compound, symmetry, case, functional, result
InSnO3, P-31m, -, LAK, V/N 17.7 Å³/atom
tetragonal scheelite bismuth vanadate, I41/a, -, r2SCANh, calculated minimum direct energy gap 3.344 eV
carbon dioxide-I, -, pressure: 1 GPa, HSE06+D3, lowest optical-branch frequency at the BZ center (negative for an imaginary mode) 75.24 cm-1
ZrTa2Ti3Sn3, Amm2, -, BEEF-vdW, formation energy from the elements -0.12 eV/atom
ilmenite-type zinc metagermanate, R-3, shear strain of +2.25% between the [0001] and [1-100] directions, AK13, effective mass of electrons 0.30 m_e
Al7N3Sb2As2, P1, -, DFT-PBEsol, V/N 17.3 Å³/atom
Rh2CoAl2, I4/mmm, -, DFT-PBEsol, magnetic moment 0.44 μ_B/atom
InGa2BSb4, R3m, pressure: 4 GPa, DFT-HSE06, calculated E_g 0.00 eV